DFT results

- HfMo2N3 (P-3m1): PBEsol density of states within about 0.4 eV of the Fermi level 0.359 states/eV per atom
- ahrensite (iron orthosilicate): PBEsol density of states within about 0.4 eV of the Fermi level 0.407 states/eV per atom, spin polarisation near the Fermi level -99.52 %, largest spin moment on one atom 3.564 μB; vs observed: Fe2SiO4 (Pnma): ordered moment = 4 μB (for Fe, 4.2 K, Fe II site)
- Pt₂Ti₂GeSi (Pmn2₁, orthorhombic): LDA (remark: doubtful: the average over energy may be far from the value at the Fermi level itself, and can even change the other way) density of states within about 0.4 eV of the Fermi level 0.491 states/eV per atom
- Ti₂ZrHfGe₄Si₄ (C2, monoclinic), +2.4% uniaxial strain along [100], other dimensions held: PBEsol density of states within about 0.4 eV of the Fermi level 0.368 states/eV per atom, energy relative to the unstrained cell 9.130 meV/atom, uniaxial stress, positive in tension 8.031 GPa
- Nb2Mo2SSe7 (P3m1), -1.6% uniaxial strain along [1-100]: LDA (remark: doubtful) density of states within about 0.4 eV of the Fermi level 0.389 states/eV per atom
- Sn₃Cu₁₂Sb (Pmm2, orthorhombic), -0.75% biaxial strain in the (001) plane: PBE density of states within about 0.4 eV of the Fermi level 0.254 states/eV per atom, mean in-plane stress, positive in tension -1.216 GPa
- SnSi₂ (P3m1, trigonal), on the lattice of GeSi2: PBEsol density of states within about 0.4 eV of the Fermi level 0.173 states/eV per atom
- MoNb7N8 (Pmmm): BLYP density of states within about 0.4 eV of the Fermi level 0.532 states/eV per atom
- CoNi2Al3 (P4/mmm), +2% biaxial strain in the (001) plane: LDA density of states within about 0.4 eV of the Fermi level 0.495 states/eV per atom, spin polarisation near the Fermi level 2.24 %, largest spin moment on one atom 0.208 μB, energy relative to the unstrained cell 5.322 meV/atom, mean in-plane stress, positive in tension 3.957 GPa
- MoRe₂O₉ (P4/mmm, tetragonal), +4.5% biaxial strain in the (110) plane, other dimensions held: LDA density of states within about 0.4 eV of the Fermi level 0.194 states/eV per atom, energy relative to the unstrained cell 86.02 meV/atom, mean in-plane stress, positive in tension 21.20 GPa
- Ga₆PNAs₃Sb (Cm, monoclinic): PBE density of states within about 0.4 eV of the Fermi level 0.088 states/eV per atom
- ordered PdGe₀.₅Si₀.₅ (Cm, monoclinic), on the lattice of Ni2GeSi: PBEsol density of states within about 0.4 eV of the Fermi level 0.200 states/eV per atom